First-principles data

## Pt2NiSi6 (Immm)
SevenNet-l3i5 (machine-learned potential) results
formation enthalpy: -0.43 eV atom⁻¹

## orthorhombic Sm$_{2}$Co$_{2}$Pd (Pmc2$_{1}$)
PBE results
formation enthalpy: -0.26 eV atom⁻¹

## Au4InSn (C2)
PBEsol results
formation enthalpy: -0.12 eV atom⁻¹

## tetragonal SnCuO$_{2}$ (P4mm)
LDA results
remark: doubtful: it includes the strain energy of another functional's geometry
formation enthalpy: -1.05 eV atom⁻¹

## trigonal VHfS$_{2}$Se$_{2}$ (P-3m1)
WC results
remark: doubtful: it includes the strain energy of another functional's geometry
formation enthalpy: -1.09 eV atom⁻¹

## orthorhombic HfNb$_{4}$N$_{5}$ (Immm)
PBE+SOC results
remark: doubtful: it includes the strain energy of another functional's geometry
formation enthalpy: -1.35 eV atom⁻¹

## HfZrO4 (I41/amd)
PBE results
formation enthalpy: -3.40 eV atom⁻¹

## CaZnTi2O6 (P4/mmm)
PBE results
formation enthalpy: -2.49 eV atom⁻¹

## NaTlSb2S4 (C2/m)
PET-OMAD-S (machine-learned potential) results
formation enthalpy: -0.51 eV atom⁻¹

## Pb3SSeTe (I4mm)
PBEsol results
formation enthalpy: -0.45 eV atom⁻¹

## orthorhombic Ag$_{5}$PS$_{4}$Cl$_{2}$ (Amm2)
r2SCAN results
formation enthalpy: -0.41 eV atom⁻¹

## rhombohedral InAlO$_{3}$ (R3)
PBE results
remark: doubtful: it includes the strain energy of another functional's geometry
formation enthalpy: -2.11 eV atom⁻¹

## TaVO5 (I4mm)
PW91 results
formation enthalpy: -2.55 eV atom⁻¹

## orthorhombic MgSn$_{3}$O$_{4}$ (Amm2)
rev-vdW-DF2 results
formation enthalpy: -1.70 eV atom⁻¹

## tetragonal LaYPt$_{4}$Si$_{4}$ (P4mm)
r2SCAN results
remark: doubtful: it includes the strain energy of another functional's geometry
formation enthalpy: -1.18 eV atom⁻¹

## SnGaSbS4 (I-4m2)
PET-MAD-S 1.6 (machine-learned potential) results
formation enthalpy: -0.33 eV atom⁻¹